PtNi4La [No. 65] by r2SCAN => shear modulus μ 68 GPa, Young's modulus of elasticity 178 GPa